| Compound | Space group | Theory | Result |
|---|---|---|---|
| Ba6Pt3Bi | P21/m | r2SCAN | mean Bader basin volume (Ba) 32.9 Å³; mean Bader basin volume (Pt) 44.9 Å³; mean Bader basin volume (Bi) 58.0 Å³ |
| orthorhombic ScC (scandium monocarbide) | Pnma, #62 | r2SCAN | mean Bader basin volume (Sc) 10.1 Å³; mean Bader basin volume (C) 14.8 Å³ |